Computed values

bixbyite In2O3 (Ia-3), Rh on In's site, on the In site with 6 O neighbours at a mean 2.18 Å, net spin 2 μB at charge +2 and 1 μB at charge +1 / DFT (r2SCAN) (remark: such values missed their lab check) / reorganisation energy λ for q = +2, starting at the q = +1 equilibrium geometry: 0.46 eV / dimensionless Huang–Rhys coupling constant S for the defect relaxing in charge state +2 from its charge +1 geometry: 10 / effective harmonic phonon energy of the q = +2 potential energy curve in the +2/+1 configuration coordinate diagram: 35 meV / reorganisation energy λ for q = +1, starting at the q = +2 equilibrium geometry: 0.57 eV / dimensionless Huang–Rhys coupling constant S for the defect relaxing in charge state +1 from its charge +2 geometry: 12 / effective harmonic phonon energy of the q = +1 potential energy curve in the +2/+1 configuration coordinate diagram: 38 meV